{"formula": "Li4Mg4AsP3", "sg": "#215", "xc": "PBEsol+D3(BJ)", "remark": "doubtful: it includes the strain energy of another functional's geometry", "E_mix (ref. LiMgP and LiMgAs, both F-43m) [meV atom⁻¹]": 2.435}